{"compound": "intermetallic Ru4Ga3Sn", "space_group": "P4/mmm", "method": "r2SCAN", "E_f [eV per atom]": -0.3}